DFT results

F12LaSb3 (Cm); r2SCAN+D3; mass density: 4.89 g cm⁻³
F6KLuYb (P-6); PBEsol with Hubbard-I f levels; calculated Hubbard-I band gap, where it vanishes or is determined by a 4f level: 3.5 eV
pyrite-type MgSe2 (Pa-3); r2SCAN meta-GGA; net magnetization: 0.0 μ_B/atom
KO6Ti2V (P-1); r2SCAN+rVV10 (remark: the magnetic order is undecided); energy gain of the FM state over the most stable alternative spin configuration: 0.0 meV per magnetic atom